formula; system; method; remark; result
gaseous Ni(OH); name: hydroxonickel; ωB97M-V without VV10//ωB97X-D3(BJ); -; μ_tot 3.79 D
the reaction MoOCl4* → MoOCl3* + Cl* on Mo(110) precovered with 8.0 Cl per nm²; 1.12 nm² cell; rev-vdW-DF2; "this method missed its lab check on clean surfaces' barriers; the layer rearranges into a higher form than its reference, and a lower one may exist; an adsorbed state may be short-lived; only an estimate, as no saddle converged"; transition-state energy relative to the adsorbed reactant 0.25 eV
amorphous In-Ga-Zn oxide (In:Ga:Zn = 3:2:1); "O atom (bonded to 2 In, 1 Ga and 1 Zn; 3.90 Å from the defect) at an O vacancy (charge +2; the missing O was bonded to 3 In and 1 Ga; nearest metals In at 2.1 Å, In at 2.5 Å, In at 2.5 Å, Ga at 2.8 Å and Ga at 3.7 Å)"; LAK on r²SCAN geometries; "such values missed their lab check; a learned potential made the glass"; ¹⁷O quadrupolar coupling constant C_Q -2.69 MHz
surface reaction MoOCl₄_ads → MoOCl₃_ads + Cl_ads on tetragonal MoSi₂(110) terminated by both Mo and Si atoms; -; harmonic transition-state theory on r²SCAN+rVV10//rev-vdW-DF2; "the same calculation in rev-vdW-DF2 missed its lab check on barriers; it probably has a faster way to split"; "log10 k_fwd (s⁻¹) at 200 °C 11.3; log10 k_fwd (s⁻¹) at 300 °C 11.5; log10 k_fwd (s⁻¹) at 400 °C 11.6; base-10 logarithm of the per-site reverse rate constant in s⁻¹ at 300 °C and unit coverages 4.3; log10 of the reaction probability per incident gas molecule at 300 °C 0.0"